Simulation summary

## bare hexagonal La2O3(0001), F atom (bonded to Mo, and to La of the surface) of intact adsorbed MoF6, coverage 0.83 per nm²
r2SCAN+rVV10 results
remark: partly dissociated, with a bond stretched by over 18%; at best metastable, as a reacted form is lower; a bond of the surface opens
F–Mo bond length: 1.91 Å
bond length between adsorbate F and surface La: 2.95 Å
height above the topmost non-hydrogen atom of the adsorbate-free surface: 2.3 Å